DFT results

Zn$_4$Pd$_4$Ca$_3$ in Immm, #71
functional: DFT-r2SCAN
Pd 4d electron count per atom (filled states): 9.7
occupied Pd 4d band centre relative to E$_F$: -3.02 eV
Zn 3d electron count per atom (filled states): 10
occupied Zn 3d band centre relative to E$_F$: -7.37 eV

Ga$_8$Cu$_3$Ba$_3$ in Immm, #71
functional: DFT-r2SCAN
Ba 5p electron count per atom (filled states): 5.9
occupied Ba 5p band centre relative to E$_F$: -13.90 eV
Cu 3d electron count per atom (filled states): 9.7
occupied Cu 3d band centre relative to E$_F$: -3.42 eV
Ga 4s electron count per atom (filled states): 1.2
occupied Ga 4s band centre relative to E$_F$: -6.33 eV

C$_7$H$_{13}$N$_3$O$_3$ in P2$_1$, #4
functional: r2SCAN+rVV10
C 2p electron count per atom (filled states): 2.5
centroid of the occupied C 2p PDOS (E$_{VBM}$ = 0): -4.83 eV
H 1s electron count per atom (filled states): 0.6
centroid of the occupied H 1s PDOS (E$_{VBM}$ = 0): -5.29 eV
O 2p electron count per atom (filled states): 4.7
centroid of the occupied O 2p PDOS (E$_{VBM}$ = 0): -2.55 eV

Co$_3$Ni$_2$CuS$_8$ in R3m, #160
functional: DFT-r2SCAN
S 3p electron count per atom (filled states): 4.5
occupied S 3p band centre relative to E$_F$: -4.28 eV

Ca2Au7Zn12 in P-6
functional: DFT-r2SCAN
Au 5d electron count per atom (filled states): 9.8
occupied Au 5d band centre relative to E$_F$: -5.09 eV
Zn 3d electron count per atom (filled states): 10
occupied Zn 3d band centre relative to E$_F$: -7.59 eV

Ga$_2$BiTe$_4$ in I4/m, #87
functional: r2SCAN+rVV10
Bi 6s electron count per atom (filled states): 2.0
centroid of the occupied Bi 6s PDOS (E$_{VBM}$ = 0): -10.33 eV
Bi 6p electron count per atom (filled states): 2.7
centroid of the occupied Bi 6p PDOS (E$_{VBM}$ = 0): -2.19 eV
Ga 4s electron count per atom (filled states): 1.2
centroid of the occupied Ga 4s PDOS (E$_{VBM}$ = 0): -6.61 eV

Sr3Ag4Si2 in C2/m
functional: DFT-r2SCAN
Ag 4d electron count per atom (filled states): 9.8
occupied Ag 4d band centre relative to E$_F$: -4.94 eV
Si 3p electron count per atom (filled states): 3.8
occupied Si 3p band centre relative to E$_F$: -1.67 eV

tin telluride in P6$_3$/mmc, #194
functional: r2SCAN+rVV10
Sn 5s electron count per atom (filled states): 1.9
occupied Sn 5s band centre relative to E$_F$: -6.69 eV
Sn 5p electron count per atom (filled states): 1.9
Te 5s electron count per atom (filled states): 1.8
occupied Te 5s band centre relative to E$_F$: -11.77 eV
Te 5p electron count per atom (filled states): 4.3

Co$_5$NiTe$_{12}$ in C2/m, #12
functional: r2SCAN+rVV10
Ni 3d electron count per atom (filled states): 8.8
occupied Ni 3d band centre relative to E$_F$: -2.56 eV
Co 3d electron count per atom (filled states): 8.0
occupied Co 3d band centre relative to E$_F$: -1.63 eV
Te 5s electron count per atom (filled states): 1.9
occupied Te 5s band centre relative to E$_F$: -11.50 eV

Ga$_4$Ru$_5$W in P4/mmm, #123
functional: DFT-r2SCAN
Ga 4p electron count per atom (filled states): 2.0
occupied Ga 4p band centre relative to E$_F$: -4.09 eV

Rb3UI2Cl6 in C2/m
functional: r2SCAN+U
Rb 4p electron count per atom (filled states): 6.0
centroid of the occupied Rb 4p PDOS (E$_{VBM}$ = 0): -10.04 eV
U 6d electron count per atom (filled states): 2.4
U 5f electron count per atom (filled states): 2.6
centroid of the occupied U 5f PDOS (E$_{VBM}$ = 0): -2.28 eV
I 5p electron count per atom (filled states): 5.7

PuAc$_3$Rb$_3$O$_8$ in R$\bar{3}$m, #166
functional: r2SCAN+U
Rb 4p electron count per atom (filled states): 5.9
centroid of the occupied Rb 4p PDOS (E$_{VBM}$ = 0): -11.05 eV
Ac 6d electron count per atom (filled states): 1.1
centroid of the occupied Ac 6d PDOS (E$_{VBM}$ = 0): -2.56 eV
Ac 5f electron count per atom (filled states): 0.4
centroid of the occupied Ac 5f PDOS (E$_{VBM}$ = 0): -1.99 eV

PtPdTe$_3$ in R$\bar{3}$m, #166
functional: r2SCAN+rVV10
Te 5p electron count per atom (filled states): 4.1
occupied Te 5p band centre relative to E$_F$: -3.67 eV

C$_{21}$H$_{21}$ClO$_3$Sn in R3, #146
functional: r2SCAN+rVV10
Sn 5s electron count per atom (filled states): 1.1
centroid of the occupied Sn 5s PDOS (E$_{VBM}$ = 0): -7.28 eV
Sn 5p electron count per atom (filled states): 1.5
centroid of the occupied Sn 5p PDOS (E$_{VBM}$ = 0): -2.74 eV
H 1s electron count per atom (filled states): 0.7
centroid of the occupied H 1s PDOS (E$_{VBM}$ = 0): -5.26 eV

Sn$_2$Ru$_2$La$_2$N in C2/m, #12
functional: DFT-r2SCAN
La 5d electron count per atom (filled states): 2.0
occupied La 5d band centre relative to E$_F$: -2.36 eV
La 4f electron count per atom (filled states): 0.2
occupied La 4f band centre relative to E$_F$: -1.81 eV
Ru 4d electron count per atom (filled states): 7.1
occupied Ru 4d band centre relative to E$_F$: -2.53 eV

SnMnZr in P6$_3$/mmc, #194
functional: DFT-r2SCAN
Zr 4d electron count per atom (filled states): 3.3
occupied Zr 4d band centre relative to E$_F$: -1.86 eV
Mn 3d electron count per atom (filled states): 5.6
occupied Mn 3d band centre relative to E$_F$: -2.95 eV
Sn 5s electron count per atom (filled states): 1.4
occupied Sn 5s band centre relative to E$_F$: -8.25 eV

W$_4$Nb$_4$Ta$_3$ in C2/m, #12
functional: DFT-r2SCAN
Ta 5d electron count per atom (filled states): 4.0
occupied Ta 5d band centre relative to E$_F$: -1.91 eV
Nb 4d electron count per atom (filled states): 4.3
occupied Nb 4d band centre relative to E$_F$: -1.94 eV
W 5d electron count per atom (filled states): 4.9
occupied W 5d band centre relative to E$_F$: -2.13 eV

NiSc$_2$Si$_2$ in C2/m, #12
functional: DFT-r2SCAN
Sc 3d electron count per atom (filled states): 1.9
occupied Sc 3d band centre relative to E$_F$: -2.03 eV
Ni 3d electron count per atom (filled states): 8.9
occupied Ni 3d band centre relative to E$_F$: -2.37 eV
Si 3p electron count per atom (filled states): 3.2
occupied Si 3p band centre relative to E$_F$: -3.23 eV

Mn3Ni2RhAs3 in Amm2
functional: DFT-r2SCAN
Mn 3d electron count per atom (filled states): 5.5
occupied Mn 3d band centre relative to E$_F$: -3.39 eV
Ni 3d electron count per atom (filled states): 8.9
occupied Ni 3d band centre relative to E$_F$: -2.27 eV
Rh 4d electron count per atom (filled states): 8.4
occupied Rh 4d band centre relative to E$_F$: -3.18 eV

Y$_2$La$_3$SrTe$_6$ in C2/m, #12
functional: r2SCAN+rVV10
La 5d electron count per atom (filled states): 2.3
La 4f electron count per atom (filled states): 0.2
occupied La 4f band centre relative to E$_F$: -2.04 eV
Y 4d electron count per atom (filled states): 2.2
Te 5s electron count per atom (filled states): 1.6
occupied Te 5s band centre relative to E$_F$: -12.46 eV

9R copper
functional: DFT-r2SCAN
Cu 3d electron count per atom (filled states): 9.8
occupied Cu 3d band centre relative to E$_F$: -3.01 eV

C₃H₈AgN₅S₃ in C2/c
functional: r2SCAN+rVV10
H 1s electron count per atom (filled states): 0.5
centroid of the occupied H 1s PDOS (E$_{VBM}$ = 0): -8.41 eV
S 3p electron count per atom (filled states): 4.4
centroid of the occupied S 3p PDOS (E$_{VBM}$ = 0): -2.23 eV

Li$_2$P$_3$ in C2/m, #12
functional: DFT-r2SCAN
P 3p electron count per atom (filled states): 3.8
centroid of the occupied P 3p PDOS (E$_{VBM}$ = 0): -3.42 eV

BaFe$_2$P$_2$O$_8$ in P3$_1$21, #152
functional: r2SCAN+U
O 2p electron count per atom (filled states): 5.1
centroid of the occupied O 2p PDOS (E$_{VBM}$ = 0): -4.35 eV